According to hybrid DFT (HSE06), H_ad–Nb_Mo complex, free-standing 2H-phase MoS2 single layer (remark: the same atoms are lower as another defect; such sites, shapes and spins missed their lab check) has a total magnetic moment (spin only) in charge state +1 of 1 μB, a nearest-neighbor Nb–S distance in charge state +1 of 2.42 Å, a Nb Bader charge, charge state +1 of 1.69 e, a nearest-neighbor H–S distance in charge state +1 of 1.35 Å, a perpendicular height of the H atom above the sheet's outermost atomic plane for q = +1 of 1.27 Å and a H Bader charge, charge state +1 of 0.10 e.

At the hybrid DFT (HSE06) level, a near-interface Si dangling bond with three O neighbours in SiO2/Si(110) (model 2) (distance from interface 1 into the amorphous SiO2: 3.5 Å) (remark: one site in one model) shows a net spin magnetic moment in charge state 0 of 1 μB, a shortest bond length of the Si atom, to O, charge state 0 of 1.63 Å, a partial charge of the silicon atom from intrinsic atomic orbitals, charge state 0 of 1.39 e and a Hirshfeld spin moment of the Si atom carrying the most spin, charge state 0 of 0.65 μB.